Simulation summary

At the RPBE on r2SCAN geometries level, Ga on Rh's site at the antiphase boundary on (110) in RhAl (space group Pm-3m) (with a shift of 1/2[1-11], after sliding sideways from the ideal structure) (remark: not checked against measurements) shows a segregation energy (on the site nearest the fault plane, negative if bound) of -1.286 eV.
At the PBEsol on r2SCAN geometries level, Ga on Ir's site at the coherent twin boundary on (111) in Ir (space group Fm-3m) (remark: not checked against measurements) shows a segregation energy (on the site nearest the fault plane, negative if bound) of -0.140 eV.